DFT results

HfTiFe3Sb2 (space group Cm), R3m order
functional: LC-ωPBE
computed VBM–CBM gap: 5.95 eV

CuNi₂Ru₃ (space group P4mm), (001)-plane biaxial strain: -2.25%, cell clamped out of plane
functional: EV93
computed VBM–CBM gap: 0.00 eV

Sn₂MnZr₄Hf₂ (space group Amm2)
functional: hybrid DFT (HSE06)
computed VBM–CBM gap: 0.00 eV

Heusler NbCo2Al (space group Fm-3m), at 8 GPa
functional: hybrid DFT (HSE06)
computed VBM–CBM gap: 0.00 eV

cubic cuprous nitride, +1.6% isotropic strain within the (110) plane
functional: hybrid DFT (HSE06)
computed VBM–CBM gap: 0.86 eV
observed: unstrained Cu3N (anti-ReO3, Pm-3m): optical gap 1.92 eV (UV-vis absorption)

Zr₂SnSrO₆ (space group R3)
functional: DD-r²SCANH
computed VBM–CBM gap: 4.82 eV

Zn₂PbSrCl₈ (space group I4̄)
functional: TASK
computed VBM–CBM gap: 5.95 eV

Pd₂CaSiP (space group I4mm), uniaxial strain ε = +1% along [100]
functional: MS0
computed VBM–CBM gap: 0.00 eV

MgCd3S2Se2 (space group R3m), +1% biaxial strain in the (0001) plane
functional: TPSSh
computed VBM–CBM gap: 0.94 eV

CaI₂ (calcium diiodide) (space group Pnma)
functional: DD-r²SCANH
computed VBM–CBM gap: 5.70 eV
observed: CaI2 (P-3m1): band gap 6.0 eV

C₁₀H₁₆N₂O₈Pd (space group P1), at 1 GPa
functional: OFR2
computed VBM–CBM gap: 2.54 eV

CIn₄Cl₆O (space group R3m), at 1 GPa
functional: evGW0@PBEsol
computed VBM–CBM gap: 3.36 eV

CuLaBaS₂Te (space group Cmcm)
functional: hybrid DFT (HSE06)
computed VBM–CBM gap: 1.57 eV

Au₃CuRb₄O₈ (space group Cm), at 1 GPa
functional: hybrid DFT (HSE06)
remark: doubtful: two programs disagree under PBEsol
computed VBM–CBM gap: 2.46 eV

Zn₄IrCr (space group C2/m)
functional: hybrid DFT (HSE06)
remark: not the ground state
computed VBM–CBM gap: 0.00 eV

SnTe (tin monotelluride) (space group P6₃/mmc)
functional: HSE12s
computed VBM–CBM gap: 0.00 eV
observed: SnTe (Fm-3m): band gap 0.3 eV (0 K)